DFT results

HSE06 with spin–orbit coupling run on Ba2ZrTaS6 (space group P21/c) finished: σ/τ at zero doping and T = 300 K = 220 ×10¹⁸ per Ω m s, σ/τ at zero doping and T = 600 K = 210 ×10¹⁸ per Ω m s, σ/τ at zero doping and T = 900 K = 210 ×10¹⁸ per Ω m s
r²SCAN with spin–orbit coupling run on rhodium monosilicide (space group P21/c) (remark: The undoped crystal's own electrons and holes change the coefficient by 10 μV/K or more up to 10²⁰ per cm³ at 300 K, up to 10²¹ at 600 K and up to 10²¹ at 900 K, and the second set's often at heavier doping and lower temperature too. Those values, of which some even have their sign reversed, hang on the overlap, and on giving electrons and holes the same relaxation time. HSE06 gives these bands no gap) finished: electrical conductivity divided by relaxation time (undoped, third-best conducting axis, 300 K) = 29 ×10¹⁸ per Ω m s, electrical conductivity divided by relaxation time (undoped, third-best conducting axis, 600 K) = 34 ×10¹⁸ per Ω m s, electrical conductivity divided by relaxation time (undoped, third-best conducting axis, 900 K) = 36 ×10¹⁸ per Ω m s
r²SCAN with spin–orbit coupling run on AgBiO2 (space group P21/m) finished: σ/τ at zero doping and T = 900 K = 0.0012 ×10¹⁸ per Ω m s
HSE06 with spin–orbit coupling run on Bi2Ge2Te5 (space group R3m) finished: relaxation-time-normalized electrical conductivity of the undoped crystal parallel to the a axis at 300 K = 6.8 ×10¹⁸ per Ω m s, relaxation-time-normalized electrical conductivity of the undoped crystal parallel to the a axis at 600 K = 11 ×10¹⁸ per Ω m s, relaxation-time-normalized electrical conductivity of the undoped crystal parallel to the a axis at 900 K = 15 ×10¹⁸ per Ω m s
HSE06 with spin–orbit coupling run on Sr3AlSb3 (space group Cmce) finished: relaxation-time-normalized electrical conductivity of the undoped crystal parallel to the a axis at 600 K = 0.00086 ×10¹⁸ per Ω m s, relaxation-time-normalized electrical conductivity of the undoped crystal parallel to the a axis at 900 K = 0.023 ×10¹⁸ per Ω m s, ratio of b-axis electrical conductivity to relaxation time at 600 K without doping = 0.0011 ×10¹⁸ per Ω m s, ratio of b-axis electrical conductivity to relaxation time at 900 K without doping = 0.031 ×10¹⁸ per Ω m s, intrinsic σ/τ along c at 600 K = 0.0013 ×10¹⁸ per Ω m s, intrinsic σ/τ along c at 900 K = 0.034 ×10¹⁸ per Ω m s
r²SCAN with spin–orbit coupling run on BaSn3Te4 (space group Cmmm) (remark: The undoped crystal's own electrons and holes change the coefficient by 10 μV/K or more up to 10¹⁸ per cm³ at 600 K and up to 10¹⁹ at 900 K, and the second set's often at heavier doping and lower temperature too. Those values, of which some even have their sign reversed, hang on the gap, and on giving electrons and holes the same relaxation time. r2SCAN usually makes a gap too narrow. HSE06 gives these bands a gap of 0.41 eV) finished: relaxation-time-normalized electrical conductivity of the undoped crystal parallel to the a axis at 300 K = 0.0042 ×10¹⁸ per Ω m s, relaxation-time-normalized electrical conductivity of the undoped crystal parallel to the a axis at 600 K = 0.16 ×10¹⁸ per Ω m s, relaxation-time-normalized electrical conductivity of the undoped crystal parallel to the a axis at 900 K = 0.91 ×10¹⁸ per Ω m s, ratio of b-axis electrical conductivity to relaxation time at 300 K without doping = 0.0039 ×10¹⁸ per Ω m s, ratio of b-axis electrical conductivity to relaxation time at 600 K without doping = 0.13 ×10¹⁸ per Ω m s, ratio of b-axis electrical conductivity to relaxation time at 900 K without doping = 0.76 ×10¹⁸ per Ω m s
r²SCAN with spin–orbit coupling run on Ag5(PO4)F2 (space group Amm2) (remark: The undoped crystal's own electrons and holes change the coefficient by 10 μV/K or more up to 10¹⁸ per cm³ at 300 K, up to 10¹⁹ at 600 K and up to 10²⁰ at 900 K, and the second set's often at heavier doping and lower temperature too. Those values, of which some even have their sign reversed, hang on the gap, and on giving electrons and holes the same relaxation time. r2SCAN usually makes a gap too narrow. HSE06 gives these bands a gap of 1.47 eV) finished: relaxation-time-normalized electrical conductivity of the undoped crystal parallel to the a axis at 300 K = 0.0049 ×10¹⁸ per Ω m s, relaxation-time-normalized electrical conductivity of the undoped crystal parallel to the a axis at 600 K = 0.40 ×10¹⁸ per Ω m s, relaxation-time-normalized electrical conductivity of the undoped crystal parallel to the a axis at 900 K = 2.0 ×10¹⁸ per Ω m s, ratio of b-axis electrical conductivity to relaxation time at 300 K without doping = 0.0020 ×10¹⁸ per Ω m s, ratio of b-axis electrical conductivity to relaxation time at 600 K without doping = 0.17 ×10¹⁸ per Ω m s, ratio of b-axis electrical conductivity to relaxation time at 900 K without doping = 0.88 ×10¹⁸ per Ω m s
HSE06 with spin–orbit coupling run on Ba3Ge2N2 (space group P21/m) finished: σ/τ at zero doping and T = 300 K = 94 ×10¹⁸ per Ω m s, σ/τ at zero doping and T = 600 K = 94 ×10¹⁸ per Ω m s, σ/τ at zero doping and T = 900 K = 93 ×10¹⁸ per Ω m s
HSE06 with spin–orbit coupling run on BaAg2GeTe3S (space group P1) finished: relaxation-time-normalized electrical conductivity of the undoped crystal along its most conductive axis at 300 K = 4.8e-06 ×10¹⁸ per Ω m s, relaxation-time-normalized electrical conductivity of the undoped crystal along its most conductive axis at 600 K = 0.0069 ×10¹⁸ per Ω m s, relaxation-time-normalized electrical conductivity of the undoped crystal along its most conductive axis at 900 K = 0.098 ×10¹⁸ per Ω m s, second-highest principal conductivity over scattering time at 300 K without doping = 3.5e-06 ×10¹⁸ per Ω m s, second-highest principal conductivity over scattering time at 600 K without doping = 0.0052 ×10¹⁸ per Ω m s, second-highest principal conductivity over scattering time at 900 K without doping = 0.075 ×10¹⁸ per Ω m s
r²SCAN with spin–orbit coupling run on Ba2SrSnO (space group Imma) (remark: The undoped crystal's own electrons and holes change the coefficient by 10 μV/K or more up to 10¹⁹ per cm³ at 300 K, up to 10²⁰ at 600 K and up to 10²⁰ at 900 K, and the second set's often at heavier doping and lower temperature too. Those values, of which some even have their sign reversed, hang on the overlap, and on giving electrons and holes the same relaxation time. r2SCAN can close a real gap. HSE06 gives these bands no gap) finished: relaxation-time-normalized electrical conductivity of the undoped crystal parallel to the a axis at 300 K = 1.5 ×10¹⁸ per Ω m s, relaxation-time-normalized electrical conductivity of the undoped crystal parallel to the a axis at 600 K = 2.9 ×10¹⁸ per Ω m s, relaxation-time-normalized electrical conductivity of the undoped crystal parallel to the a axis at 900 K = 4.8 ×10¹⁸ per Ω m s, ratio of b-axis electrical conductivity to relaxation time at 300 K without doping = 3.4 ×10¹⁸ per Ω m s, ratio of b-axis electrical conductivity to relaxation time at 600 K without doping = 8.4 ×10¹⁸ per Ω m s, ratio of b-axis electrical conductivity to relaxation time at 900 K without doping = 13 ×10¹⁸ per Ω m s
r²SCAN with spin–orbit coupling run on Ba2SnSbP (space group P21/m) (remark: The undoped crystal's own electrons and holes change the coefficient by 10 μV/K or more up to 10¹⁹ per cm³ at 300 K, up to 10²⁰ at 600 K and up to 10²⁰ at 900 K, and the second set's often at heavier doping and lower temperature too. Those values, of which some even have their sign reversed, hang on the gap, and on giving electrons and holes the same relaxation time. r2SCAN usually makes a gap too narrow. HSE06 gives these bands a gap of 0.23 eV) finished: σ/τ at zero doping and T = 300 K = 0.36 ×10¹⁸ per Ω m s, σ/τ at zero doping and T = 600 K = 2.0 ×10¹⁸ per Ω m s, σ/τ at zero doping and T = 900 K = 4.2 ×10¹⁸ per Ω m s
r²SCAN with spin–orbit coupling run on Bi2SeS2 (space group Immm) (remark: The undoped crystal's own electrons and holes change the coefficient by 10 μV/K or more up to 10¹⁹ per cm³ at 600 K and up to 10²⁰ at 900 K, and the second set's often at heavier doping and lower temperature too. Those values, of which some even have their sign reversed, hang on the gap, and on giving electrons and holes the same relaxation time. r2SCAN usually makes a gap too narrow. HSE06 gives these bands a gap of 0.41 eV) finished: intrinsic σ/τ along c at 300 K = 0.0018 ×10¹⁸ per Ω m s, intrinsic σ/τ along c at 600 K = 0.16 ×10¹⁸ per Ω m s, intrinsic σ/τ along c at 900 K = 0.97 ×10¹⁸ per Ω m s
r²SCAN with spin–orbit coupling run on CuHg2AlSe4 (space group I-4) (remark: The undoped crystal's own electrons and holes change the coefficient by 10 μV/K or more up to 10¹⁸ per cm³ at 300 K, up to 10¹⁹ at 600 K and up to 10²⁰ at 900 K, and the second set's often at heavier doping and lower temperature too. Those values, of which some even have their sign reversed, hang on the gap, and on giving electrons and holes the same relaxation time. r2SCAN usually makes a gap too narrow. HSE06 gives these bands a gap of 0.82 eV) finished: σ/τ at zero doping and T = 300 K = 0.088 ×10¹⁸ per Ω m s, σ/τ at zero doping and T = 600 K = 0.75 ×10¹⁸ per Ω m s, σ/τ at zero doping and T = 900 K = 1.9 ×10¹⁸ per Ω m s
r²SCAN with spin–orbit coupling run on Ag2HgGeTe2Se2 (space group Fmm2) (remark: The undoped crystal's own electrons and holes change the coefficient by 10 μV/K or more up to 10¹⁹ per cm³ at 300 K, up to 10²⁰ at 600 K and up to 10²⁰ at 900 K, and the second set's often at heavier doping and lower temperature too. Those values, of which some even have their sign reversed, hang on the overlap, and on giving electrons and holes the same relaxation time. r2SCAN can close a real gap. HSE06 gives these bands a gap of 0.20 eV) finished: σ/τ at zero doping and T = 300 K = 0.82 ×10¹⁸ per Ω m s, σ/τ at zero doping and T = 600 K = 2.8 ×10¹⁸ per Ω m s, σ/τ at zero doping and T = 900 K = 6.0 ×10¹⁸ per Ω m s
r²SCAN with spin–orbit coupling run on RbCd4As3 (space group R-3m) (remark: The undoped crystal's own electrons and holes change the coefficient by 10 μV/K or more up to 10¹⁹ per cm³ at 300 K, up to 10²⁰ at 600 K and up to 10²⁰ at 900 K, and the second set's often at heavier doping and lower temperature too. Those values, of which some even have their sign reversed, hang on the gap, and on giving electrons and holes the same relaxation time. r2SCAN usually makes a gap too narrow) finished: relaxation-time-normalized electrical conductivity of the undoped crystal parallel to the a axis at 300 K = 2.1 ×10¹⁸ per Ω m s, relaxation-time-normalized electrical conductivity of the undoped crystal parallel to the a axis at 600 K = 5.9 ×10¹⁸ per Ω m s, relaxation-time-normalized electrical conductivity of the undoped crystal parallel to the a axis at 900 K = 9.8 ×10¹⁸ per Ω m s, intrinsic σ/τ along c at 300 K = 0.13 ×10¹⁸ per Ω m s, intrinsic σ/τ along c at 600 K = 0.25 ×10¹⁸ per Ω m s, intrinsic σ/τ along c at 900 K = 0.38 ×10¹⁸ per Ω m s
HSE06 with spin–orbit coupling run on Ag2MgSnSe4 (space group I-42m) finished: relaxation-time-normalized electrical conductivity of the undoped crystal parallel to the a axis at 600 K = 0.00030 ×10¹⁸ per Ω m s, relaxation-time-normalized electrical conductivity of the undoped crystal parallel to the a axis at 900 K = 0.014 ×10¹⁸ per Ω m s, intrinsic σ/τ along c at 600 K = 0.00025 ×10¹⁸ per Ω m s, intrinsic σ/τ along c at 900 K = 0.012 ×10¹⁸ per Ω m s
HSE06 with spin–orbit coupling run on ordered Hg0.5Cd0.5Te (space group Cm) finished: σ/τ at zero doping and T = 300 K = 0.00014 ×10¹⁸ per Ω m s, σ/τ at zero doping and T = 600 K = 0.033 ×10¹⁸ per Ω m s, σ/τ at zero doping and T = 900 K = 0.25 ×10¹⁸ per Ω m s
HSE06 with spin–orbit coupling run on chalcopyrite CGSe (space group I-42d) finished: relaxation-time-normalized electrical conductivity of the undoped crystal parallel to the a axis at 900 K = 0.0015 ×10¹⁸ per Ω m s, intrinsic σ/τ along c at 900 K = 0.0015 ×10¹⁸ per Ω m s
HSE06 with spin–orbit coupling run on In6Se7 (space group P21/m) finished: σ/τ at zero doping and T = 300 K = 0.0024 ×10¹⁸ per Ω m s, σ/τ at zero doping and T = 600 K = 0.13 ×10¹⁸ per Ω m s, σ/τ at zero doping and T = 900 K = 0.63 ×10¹⁸ per Ω m s
r²SCAN with spin–orbit coupling run on MgSb4Se7 (space group C2/m) (remark: The undoped crystal's own electrons and holes change the coefficient by 10 μV/K or more up to 10¹⁸ per cm³ at 600 K and up to 10¹⁹ at 900 K, and the second set's often at heavier doping and lower temperature too. Those values, of which some even have their sign reversed, hang on the gap, and on giving electrons and holes the same relaxation time. r2SCAN usually makes a gap too narrow. HSE06 gives these bands a gap of 0.58 eV) finished: relaxation-time-normalized electrical conductivity of the undoped crystal along its most conductive axis at 300 K = 0.00046 ×10¹⁸ per Ω m s, relaxation-time-normalized electrical conductivity of the undoped crystal along its most conductive axis at 600 K = 0.13 ×10¹⁸ per Ω m s, relaxation-time-normalized electrical conductivity of the undoped crystal along its most conductive axis at 900 K = 1.0 ×10¹⁸ per Ω m s, second-highest principal conductivity over scattering time at 300 K without doping = 0.00027 ×10¹⁸ per Ω m s, second-highest principal conductivity over scattering time at 600 K without doping = 0.068 ×10¹⁸ per Ω m s, second-highest principal conductivity over scattering time at 900 K without doping = 0.52 ×10¹⁸ per Ω m s
r²SCAN with spin–orbit coupling run on CdAlAsSe (space group R3m) finished: σ/τ at zero doping and T = 900 K = 0.00025 ×10¹⁸ per Ω m s
r²SCAN with spin–orbit coupling run on Ta2PdS6 (space group C2/m) (remark: The undoped crystal's own electrons and holes change the coefficient by 10 μV/K or more up to 10²⁰ per cm³ at 300 K, up to 10²⁰ at 600 K and up to 10²⁰ at 900 K, and the second set's often at heavier doping and lower temperature too. Those values, of which some even have their sign reversed, hang on the overlap, and on giving electrons and holes the same relaxation time. r2SCAN can close a real gap. HSE06 gives these bands a gap of 0.32 eV) finished: relaxation-time-normalized electrical conductivity of the undoped crystal along its most conductive axis at 300 K = 26 ×10¹⁸ per Ω m s, relaxation-time-normalized electrical conductivity of the undoped crystal along its most conductive axis at 600 K = 47 ×10¹⁸ per Ω m s, relaxation-time-normalized electrical conductivity of the undoped crystal along its most conductive axis at 900 K = 66 ×10¹⁸ per Ω m s, second-highest principal conductivity over scattering time at 300 K without doping = 3.2 ×10¹⁸ per Ω m s, second-highest principal conductivity over scattering time at 600 K without doping = 5.9 ×10¹⁸ per Ω m s, second-highest principal conductivity over scattering time at 900 K without doping = 8.3 ×10¹⁸ per Ω m s
r²SCAN with spin–orbit coupling run on Ba2CaGa2P4 (space group C2/m) (remark: The undoped crystal's own electrons and holes change the coefficient by 10 μV/K or more up to 10¹⁹ per cm³ at 600 K and up to 10²⁰ at 900 K, and the second set's often at heavier doping and lower temperature too. Those values, of which some even have their sign reversed, hang on the gap, and on giving electrons and holes the same relaxation time. r2SCAN usually makes a gap too narrow. HSE06 gives these bands a gap of 0.86 eV) finished: electrical conductivity divided by relaxation time (undoped, third-best conducting axis, 300 K) = 6.5e-05 ×10¹⁸ per Ω m s, electrical conductivity divided by relaxation time (undoped, third-best conducting axis, 600 K) = 0.020 ×10¹⁸ per Ω m s, electrical conductivity divided by relaxation time (undoped, third-best conducting axis, 900 K) = 0.16 ×10¹⁸ per Ω m s
r²SCAN with spin–orbit coupling run on thorium diarsenide (space group Pnma) (remark: The undoped crystal's own electrons and holes change the coefficient by 10 μV/K or more up to 10²⁰ per cm³ at 300 K, up to 10²⁰ at 600 K and up to 10²⁰ at 900 K, and the second set's often at heavier doping and lower temperature too. Those values hang on the overlap, and on giving electrons and holes the same relaxation time. r2SCAN can close a real gap. HSE06 gives these bands no gap) finished: intrinsic σ/τ along c at 300 K = 5.5 ×10¹⁸ per Ω m s, intrinsic σ/τ along c at 600 K = 8.1 ×10¹⁸ per Ω m s, intrinsic σ/τ along c at 900 K = 12 ×10¹⁸ per Ω m s